DFT (r2SCAN) gives the 102 O atoms in a-InGaZnO (In:Ga:Zn = 2:3:1) (defect-free, quenched sample 8) (remark: not checked against measurements; a learned potential made the glass) an atom-to-atom spread (1σ) of the initial-state O 1s shift of 0.38 eV, a minimum initial-state ΔBE(O 1s) referenced to the average BE of -0.98 eV and a highest initial-state O 1s binding energy minus the mean for the same atoms of 0.98 eV.